DFT-HSE06 predicts that TiNbCrN3 (space group P-3m1) (P-3m1 order with 0% unlike pairs) has a largest on-site spin moment of 2.754 Bohr magnetons.
DFT-r2SCAN gives tetragonal TaNb2N3 (space group I4/mmm) an a-axis lattice constant of 3.114 Å, a lattice parameter c of 13.32 Å, a mass density of 10.51 g/cm^3 and a ⟨d_NN⟩ of 2.162 Å.
DFT-r2SCAN gives monoclinic SnSiGe2 (space group Cm) (+2% uniaxial strain along [100]) a calculated band gap E_g of 0.34 eV.
DFT-PBE predicts that marcasite-type RuAs2 (space group Pnnm) (-0.75% uniaxial strain along [010]) (remark: without LO-TO splitting) has a highest phonon wavenumber at q = 0 (without LO–TO splitting) of 296 1/cm.
PET-OMat-S (machine-learned potential) predicts that orthorhombic MgCoO2 (space group Pmn21) has an atomic volume of 12.3 Å³/atom.
WC gives trigonal Ta3NbIr8 (space group P3m1) a D(E) averaged from about 0.4 eV below to about 0.4 eV above E_F of 0.876 states/eV per atom.
DFT-PBE gives rhombohedral Mg2F3Cl (space group R3m) (at 2 GPa) an atomic volume of 13.1 Å³/atom.
DFT-PBE gives ZrTiGe4O12 (space group C2) (+1.2% shear strain between [001] and [010]) (remark: doubtful) a hole conductivity effective mass (directional harmonic mean) of 2.543 m0.